First-principles data

compound & space group & theory & remark & net moment [μB per atom] \\
\hline
V$_{7}$O$_{9}$ & R3c & r2SCAN+U & - & 0.00 \\
AlGaZnO$_{4}$ & P3m1 & r2SCAN & - & 0.00 \\
Fe$_{2}$Mn$_{3}$Li$_{5}$N$_{5}$ & Pmn2$_{1}$ & LDA & the magnetic order is undecided & 0.12 \\
FeSbO$_{3}$ & R3m & r2SCAN+U+rVV10 & - & 0.00 \\